formula  space group  method  volume per atom [Å³ per atom]
Ag9 Al1 S6  P1  r2SCAN  20
Li4 Mn2 O16 Ti3 V3  P1  r2SCAN+U  10
C2 Hf4 N1 Zn1  R-3m  r2SCAN  14
V2B  I4/mcm  r2SCAN  10